Computed values

| Compound | System | Theory | Remark | Lower bound for the imaginary frequency ν‡ at the saddle point [cm⁻¹] |
|---|---|---|---|---|
| otherwise H-covered Si(110) | reaction Si2Cl6(g) → Si2Cl5* + Cl* (dissociative adsorption) at two bonded surface atoms (bare Si and bare Si), 1.25 nm² cell | r2SCAN+rVV10 | so low a frequency is only rough | 107 |